1. RuMn₂Al₃ (P4/mmm): SevenNet-l3i5 (machine-learned potential) ΔE_f -0.44 eV atom⁻¹
2. ZrNbV₂N₄ (P4/mmm): SCAN (remark: doubtful: it includes the strain energy of another functional's geometry) ΔE_f -1.35 eV atom⁻¹
3. SrCo2GeP (Fmm2), Fmm2 order: LDA (remark: doubtful: it includes the strain energy of another functional's geometry) ΔE_f -0.74 eV atom⁻¹
4. Sr₈RuIrO₁₂ (R3̄): MACE-MPA-0 (machine-learned potential) ΔE_f -2.44 eV atom⁻¹
5. TaV₃Co₄Ge₄ (Pm): AM05 (remark: doubtful: it includes the strain energy of another functional's geometry) ΔE_f -0.41 eV atom⁻¹
6. In₂BP₂As (I4̄m2): r²SCAN ΔE_f -0.01 eV atom⁻¹
7. Sc3Ni (Cmcm): r²SCAN ΔE_f -0.26 eV atom⁻¹
8. ZrTaSTe3 (P3m1): MS-PBEl (remark: doubtful: it includes the strain energy of another functional's geometry) ΔE_f -0.68 eV atom⁻¹
9. W₂Mn₃Co (R3̄m): SCAN (remark: doubtful: it includes the strain energy of another functional's geometry) ΔE_f 0.16 eV atom⁻¹
10. MnAlSbS (R3m): LDA (remark: not the ground state; doubtful: it includes the strain energy of another functional's geometry) ΔE_f -0.09 eV atom⁻¹
11. Nb₂GaC (R3̄m): r²SCAN ΔE_f -0.55 eV atom⁻¹
12. TiMoS₂Te₂ (P6̄m2): optPBE-vdW ΔE_f -0.67 eV atom⁻¹
13. KCrF₂Cl₂ (P4/mmm): GGA-PBEsol (remark: not the ground state) ΔE_f -2.07 eV atom⁻¹
14. Co₅Ga₃ (Cmmm): LDA ΔE_f -0.23 eV atom⁻¹
15. Zr₂Si (P4/nmm): PET-MAD-S 1.6 (machine-learned potential) ΔE_f -0.70 eV atom⁻¹ [observed: Zr2Si (tetragonal, I4/mcm): formation enthalpy -0.7203 eV/atom]
16. Sn₃Bi₂Se₃Te₃ (C2/m): r²SCAN ΔE_f -0.26 eV atom⁻¹
17. HSbSe₂ (C2/m): LDA ΔE_f -0.15 eV atom⁻¹
18. MgY2HfO6 (R-3): HSE ΔE_f -3.51 eV atom⁻¹
19. Sc₂HfO (P6₃/mmc): r²SCAN ΔE_f -1.60 eV atom⁻¹
20. PtPd₃Te₂Se₆ (P1): r²SCAN-L (remark: doubtful: it includes the strain energy of another functional's geometry) ΔE_f -0.31 eV atom⁻¹
21. ScInGaTiO₆ (R3): mBEEF (remark: doubtful: it includes the strain energy of another functional's geometry) ΔE_f -2.63 eV atom⁻¹
22. Mg₆Pd₄ZnCdSi₄ (Cm): GGA-PBEsol ΔE_f -0.43 eV atom⁻¹
23. CsBrF6 (R-3m): LDA ΔE_f -1.77 eV atom⁻¹
24. orthorhombic Ti₃Sn: optPBE-vdW (remark: doubtful: it includes the strain energy of another functional's geometry) ΔE_f -0.28 eV atom⁻¹
25. LaFeNb₂O₇Cl (P4/mmm): GGA-PBEsol ΔE_f -2.57 eV atom⁻¹
26. MgCd₂Sn₂Se₅ (R3̄m): revTPSS (remark: doubtful: it includes the strain energy of another functional's geometry) ΔE_f -0.65 eV atom⁻¹
27. K2GaH5 (P4/mmm): PET-OMat-S (machine-learned potential) ΔE_f -0.12 eV atom⁻¹
28. PbSi₆C₃Ge₄ (Imm2): GGA-PBEsol ΔE_f 0.34 eV atom⁻¹
29. Cu2HfS2Se (C2/m): r²SCAN (remark: doubtful: it includes the strain energy of another functional's geometry) ΔE_f -0.98 eV atom⁻¹
30. Yb₂Co₃NiSi₄ (C222): r²SCAN (remark: doubtful: it includes the strain energy of another functional's geometry) ΔE_f -0.68 eV atom⁻¹
31. HfSeTe (I2₁2₁2₁): optB88-vdW ΔE_f -0.77 eV atom⁻¹
32. AlInN₂ (P2₁/m): RPA@r²SCAN ΔE_f 0.22 eV atom⁻¹